r2SCAN run on ordered InTe0.5Se0.5, freestanding sheet, two layers, turned 180°, Se over In (remark: doubtful) finished: electron affinity (EA) = 4.09 eV
PBE+D3(BJ) run on ordered GaSe0.5S0.5, freestanding sheet, two layers, turned 180°, S over a hollow (remark: doubtful) finished: electron affinity (EA) = 3.77 eV
vdW-DF-C09 run on WSeTe, freestanding sheet, two layers, turned 180°, Te over a hollow (remark: doubtful) finished: electron affinity (EA) = 4.72 eV
r2SCAN+rVV10 run on SnBiSbTe4, freestanding sheet, two layers, turned 180°, Te over Bi (remark: doubtful) finished: electron affinity (EA) = 4.51 eV
rev-vdW-DF2 run on MoS2, freestanding sheet, two layers, turned 180°, S over a hollow finished: electron affinity (EA) = 4.38 eV
PBE+D3(BJ) run on WSSe, freestanding sheet, two layers, parallel, S over W (remark: doubtful) finished: electron affinity (EA) = 3.27 eV
HSE06@PBE run on CaCl2, freestanding sheet, two layers, parallel, Cl over Ca finished: electron affinity (EA) = 1.77 eV
revTPSS run on BP, sheet, two layers, turned 180°, B over a hollow finished: electron affinity (EA) = 4.19 eV